Simulation summary

When Ga$_{2}$CoV (space group P4/mmm, no. 123) is calculated with r2SCAN with spin–orbit coupling, the magneto-crystalline anisotropy energy density K$_{MCA}$ is 0.0047 MJ/m³ and the magnetocrystalline energy is 0.0008 meV per magnetic atom.
When ZrCrCuS$_{4}$ (space group P2/m, no. 10) is calculated with r2SCAN with spin–orbit coupling, the magneto-crystalline anisotropy energy density K$_{MCA}$ is 0.035 MJ/m³ and the magnetocrystalline energy is 0.028 meV per magnetic atom.
We ran r2SCAN with spin–orbit coupling on VTi$_{3}$S$_{4}$ (space group P2/m, no. 10) and found that its magneto-crystalline anisotropy energy density K$_{MCA}$ is 0.037 MJ/m³ and its magnetocrystalline energy is 0.0070 meV per magnetic atom.
We ran r2SCAN with spin–orbit coupling on BiMg2MnO6 (space group R3) and found that its magneto-crystalline anisotropy energy density K$_{MCA}$ is -0.068 MJ/m³ and its magnetocrystalline energy is -0.047 meV per magnetic atom.